Simulation summary

| crystal | system | functional | Wiberg bond index of the Hf–O bond to the leaving group | intrinsic atomic orbital partial charge on the central hafnium atom [e] | IAO partial charge of the leaving oxygen atom [e] |
|---|---|---|---|---|---|
| INT2 for Hf–O bond cleavage in Hf(OH)3-OHf(OH)3 (HfO2 cluster model) by aqueous HF2⁻ | 4 further explicit waters, etchant at 1 mol/L, a path on which the metal first binds the new group; at this point: with the bond whole and a new group other than water on the metal | ωB97M-V/SMD//B3LYP-D4 | 0.51 | 1.79 | -0.83 |